1. LiRu7Rh4 (space group P3m1, trigonal): GGA-PBEsol bulk modulus 246 GPa